HSE predicts that BaRuO4Br (C2/m) has a computed band gap Eg of 0.90 eV.
HSE gives monoclinic Br1 Ga1 Sr2 (No. 11) a computed band gap Eg of 0.09 eV.
HSE gives triclinic C11H18Cl2N4OZn (No. 2) a computed band gap Eg of 5.56 eV.
HSE gives cubic O6 Pm1 Pt1 Ra2 (No. 225) (remark: 4f levels left out) a computed band gap Eg of 0.00 eV.
HSE predicts that monoclinic Cl8 Rb1 Tl2 U1 (No. 10) has a computed band gap Eg of 1.96 eV.
HSE gives Ba3ZnRu2O9 (P-3m1) a computed band gap Eg of 2.55 eV.
r²SCAN gives orthorhombic Cu1 Mg1 Zn4 (No. 51) a computed band gap Eg of 0.00 eV.
r²SCAN gives tetragonal Ir1 O4 Rb3 (No. 139) a computed band gap Eg of 0.53 eV.
HSE gives rhombohedral Mn3 Rh1 Se6 (No. 146) a computed band gap Eg of 0.00 eV.
HSE gives hexagonal Au3 La1 Pt2 (No. 191) a computed band gap Eg of 0.00 eV.
HSE predicts that triclinic N2 O11 Zr7 (No. 1) has a computed band gap Eg of 4.55 eV.
HSE predicts that monoclinic Mn3 O8 Zn3 (No. 12) has a computed band gap Eg of 1.46 eV.
HSE predicts that cubic Hf1 N4 Zr3 (No. 221) has a computed band gap Eg of 0.00 eV.
HSE gives monoclinic Cl4 Na2 O2 Pu1 (No. 12) a computed band gap Eg of 2.83 eV.
HSE gives Li2NiZrO4 (I-4m2) a computed band gap Eg of 4.29 eV.
HSE gives monoclinic Cu1 Nb1 Te2 (No. 11) a computed band gap Eg of 0.00 eV.